First-principles data

formula & system & theory & remark & initial-state Zn 1s binding-energy shift (relative to its element's mean in the defect-free film) [eV] & initial-state Zn 1s binding-energy shift (relative to the same atom without the defect) [eV] \\
\hline
InGaZnO$_{4}$ in the amorphous phase & Zn atom (bonded to 5 O; 3.42 Å from the defect) at interstitial H (charge -1; as H on metal; nearest metals In at 1.9 Å, In at 2.0 Å, Zn at 3.3 Å, Zn at 3.3 Å and Ga at 3.3 Å) & r²SCAN & not checked against measurements; a learned potential made the glass; usually not the lowest form at this charge; without the cell's charged background, about 0.2 eV higher per unit of positive charge; with the core hole its sign may differ & -0.08 & -0.05 \\